DFT results

Compound	Space group	Theory	Result
BaV8O16	P-1	r2SCAN+U	d$_{NN}$(V–O) 1.81 angstrom; d$_{NN}$(Ba–O) 2.85 angstrom
K$_{2}$SnSe$_{3}$	P$\bar{1}$	r2SCAN+rVV10	d$_{NN}$(Sn–Se) 2.47 angstrom; d$_{NN}$(K–Se) 3.28 angstrom
FeRh2S4	Fd-3m	r2SCAN	d$_{NN}$(Fe–S) 2.32 angstrom; d$_{NN}$(Rh–S) 2.38 angstrom
Ca3Mn2Si4O14	C2/c	r2SCAN+U	d$_{NN}$(Si–O) 1.60 angstrom; d$_{NN}$(Mn–O) 1.86 angstrom; d$_{NN}$(Ca–O) 2.29 angstrom
YbRu$_{2}$Ge$_{2}$	I4/mmm	r2SCAN	d$_{NN}$(Ru–Ge) 2.42 angstrom; d$_{NN}$(Yb–Ru) 3.25 angstrom
AgAlS$_{2}$	P3m1	r2SCAN	d$_{NN}$(Al–S) 2.38 angstrom; d$_{NN}$(Ag–S) 2.42 angstrom
8H-ZnS	P6$_{3}$mc	r2SCAN	d$_{NN}$(Zn–S) 2.33 angstrom
CaTa$_{4}$O$_{8}$	Cm	r2SCAN	d$_{NN}$(Ta–O) 1.95 angstrom; d$_{NN}$(Ca–O) 2.25 angstrom
CuGeON	Pmc2$_{1}$	r2SCAN	d$_{NN}$(Ge–O) 1.76 angstrom; d$_{NN}$(Ge–N) 1.84 angstrom; d$_{NN}$(Cu–N) 1.87 angstrom
MgNiSnO$_{4}$	Imma	r2SCAN+U	d$_{NN}$(Mg–O) 1.99 angstrom; d$_{NN}$(Sn–O) 2.03 angstrom; d$_{NN}$(Ni–O) 2.09 angstrom
Ba$_{4}$Ir$_{3}$O$_{10}$	P2$_{1}$/c	r2SCAN	d$_{NN}$(Ir–O) 1.94 angstrom; d$_{NN}$(Ba–O) 2.60 angstrom
Sc$_{7}$V$_{9}$O$_{24}$	P1	r2SCAN+U	d$_{NN}$(V–O) 1.96 angstrom; d$_{NN}$(Sc–O) 2.04 angstrom
RaAsF	Cmcm	r2SCAN+rVV10	As–As nearest-neighbor distance 2.52 angstrom; d$_{NN}$(Ra–F) 2.71 angstrom
GeOSe	P2$_{1}$/c	r2SCAN+rVV10	d$_{NN}$(Ge–O) 1.76 angstrom; d$_{NN}$(Ge–Se) 2.34 angstrom
La(CN$_{2}$)F	Cmcm	r2SCAN	d$_{NN}$(C–N) 1.22 angstrom; d$_{NN}$(La–F) 2.58 angstrom
GdTa3O9	C2/m	r2SCAN	d$_{NN}$(Ta–O) 1.91 angstrom; d$_{NN}$(Gd–O) 2.38 angstrom
Sr2Zn2O2TeSe	P3m1	r2SCAN	d$_{NN}$(Zn–O) 1.89 angstrom; d$_{NN}$(Sr–O) 2.45 angstrom; d$_{NN}$(Zn–Se) 2.53 angstrom; d$_{NN}$(Zn–Te) 2.63 angstrom
La$_{2}$MgCrO$_{6}$	C2/m	r2SCAN+U	d$_{NN}$(Cr–O) 1.89 angstrom; d$_{NN}$(Mg–O) 2.03 angstrom; d$_{NN}$(La–O) 2.37 angstrom
BaSi$_{2}$As$_{2}$	P4$_{2}$mc	r2SCAN+rVV10	d$_{NN}$(Si–As) 2.35 angstrom; d$_{NN}$(Ba–As) 3.36 angstrom
Y$_{5}$Al$_{3}$C$_{4}$	P4/mbm	r2SCAN	d$_{NN}$(Al–C) 2.06 angstrom; d$_{NN}$(Y–C) 2.44 angstrom; d$_{NN}$(Y–Al) 3.10 angstrom
β-BaZr(PO$_{4}$)$_{2}$	-	r2SCAN	d$_{NN}$(P–O) 1.50 angstrom; d$_{NN}$(Zr–O) 2.07 angstrom; d$_{NN}$(Ba–O) 2.94 angstrom
ordered Sr$_{0.25}$Ca$_{0.75}$O	Pm$\bar{3}$m	r2SCAN	d$_{NN}$(Ca–O) 2.45 angstrom; d$_{NN}$(Sr–O) 2.45 angstrom
SrAlTaO$_{5}$	C2/c	r2SCAN	d$_{NN}$(Al–O) 1.77 angstrom; d$_{NN}$(Ta–O) 1.95 angstrom; d$_{NN}$(Sr–O) 2.44 angstrom
NiAs-type TiAs	-	r2SCAN	d$_{NN}$(Ti–As) 2.60 angstrom